First-principles data

Crystal & Space group & System & Method & Calculated band gap [eV] \\
\hline
ZrSn2S2Se4 & C2/m & at 0.5 GPa & rVV10 & 0.00 \\
WV2N & C2/m & - & HISS & 0.00 \\
LaAgCuAl$_3$ & P-6m2 & - & DFT-HSE06 & 0.00 \\
Ba$_4$Cd & P-1 & - & DFT-HSE06 & 0.00 \\